Computed values

formula; space group; case; theory; remark; result
triclinic Ga7AlO12; #2; H at an interstitial site; r²SCAN with HSE06 band edges; -; "trap level E_t − E_v (+1/−1) 4.21 eV; trap depth E_c − E_t (+1/−1) 0.17 eV"
wurtzite BeO; -; complex formed by B replacing Be and an O-site vacancy; PBE0; B_Be–v_O can rearrange into a lower defect; "trap level E_t − E_v (+3/+1) 3.76 eV; trap level E_t − E_v (+1/−1) 7.16 eV"